{"compound": "Nb8Al", "space_group": "Fmmm", "system": "neutral missing Nb atom (next to 1 Al and 13 Nb), 36-atom cell", "method": "r²SCAN+SOC", "density of states within about 0.4 eV of the Fermi level [states/eV per atom]": 1.032}
{"compound": "Ca6NbO8", "space_group": "I4/mmm", "system": "neutral C interstitial, 30-atom cell, from the pure elements", "method": "MS1", "remark": "doubtful: it includes the strain energy of another functional's geometry", "formation energy [eV]": 1.07}